First-principles data

Ba₂DyAg₅S₆ (No. 12) by r²SCAN → energy separation ΔE to the next valence band 0.33 eV
Ca3GaAs3 (Pnma) by r²SCAN → energy separation ΔE to the next valence band 0.00 eV
Tl2P2S6 (Immm) by r²SCAN → energy separation ΔE to the next valence band 0.16 eV
C₈H₅NO₄ (No. 33) by r2SCAN+rVV10 → energy separation ΔE to the next valence band 0.00 eV
(N2H5)(H2PO4) (P212121) by r2SCAN+rVV10 → energy separation ΔE to the next valence band 0.00 eV
Cs3As5O9 (P31m) by r²SCAN → energy separation ΔE to the next valence band 0.00 eV
Na₃TbEr₂S₆ (No. 12) by r²SCAN → energy separation ΔE to the next valence band 0.00 eV
Rb₆I₂BrCl₃ (No. 12) by r2SCAN+rVV10 → energy separation ΔE to the next valence band 0.05 eV
Cs₂PaTeI₅ (No. 107) by r2SCAN+rVV10 → energy separation ΔE to the next valence band 0.00 eV
K₃H₂Br (No. 164) by r2SCAN+rVV10 → energy separation ΔE to the next valence band 0.00 eV
C₂₄H₁₄ (No. 14) by r2SCAN+rVV10 → energy separation ΔE to the next valence band 0.00 eV
C₈H₁₃N₃O₅ (No. 4) by r2SCAN+rVV10 → energy separation ΔE to the next valence band 0.00 eV
La₂TcO₅ (No. 87) by r²SCAN → energy separation ΔE to the next valence band 0.00 eV
K₂ZnS₂ (No. 72) by r2SCAN+rVV10 → energy separation ΔE to the next valence band 0.00 eV
Li₂NiO₃ (No. 12) by r2SCAN+U → energy separation ΔE to the next valence band 0.11 eV
2-manganese tetraphosphide by r²SCAN → energy separation ΔE to the next valence band 0.03 eV
C₂₀H₁₀O₂ (No. 15) by r2SCAN+rVV10 → energy separation ΔE to the next valence band 0.00 eV
K₂Ag₂BaCl₆ (No. 12) by r2SCAN+rVV10 → energy separation ΔE to the next valence band 0.08 eV
Rb₂AgSb (No. 63) by r2SCAN+rVV10 → energy separation ΔE to the next valence band 0.08 eV
C13H6O4S5 (Cm) by r2SCAN+rVV10 → energy separation ΔE to the next valence band 0.28 eV
Sr3P3N7 (P2/c) by r²SCAN → energy separation ΔE to the next valence band 0.00 eV
Cs₃(B₁₂H₁₂)Br (No. 166) by r²SCAN → energy separation ΔE to the next valence band 0.00 eV
MgNiO₃ (No. 148) by r2SCAN+U → energy separation ΔE to the next valence band 0.01 eV
Bi₂ScAlO₆ (No. 14) by r²SCAN → energy separation ΔE to the next valence band 0.00 eV
AlVMoO₇ (No. 62) by r²SCAN → energy separation ΔE to the next valence band 0.00 eV
Cs₂GeS₃ (No. 12) by r2SCAN+rVV10 → energy separation ΔE to the next valence band 0.00 eV
KAgCl₄ (No. 15) by r2SCAN+rVV10 → energy separation ΔE to the next valence band 0.00 eV
RbKGeSe₂S (No. 12) by r2SCAN+rVV10 → energy separation ΔE to the next valence band 0.02 eV
W3Se2S4 (P-6m2) by r2SCAN+rVV10 → energy separation ΔE to the next valence band 0.09 eV
CsRb₃K₂As₂ (No. 156) by r2SCAN+rVV10 → energy separation ΔE to the next valence band 0.05 eV
Sr₃BiP (No. 221) by r2SCAN+rVV10 → energy separation ΔE to the next valence band 0.00 eV
Ac₂HfP₂N₆ (No. 166) by r²SCAN → energy separation ΔE to the next valence band 0.68 eV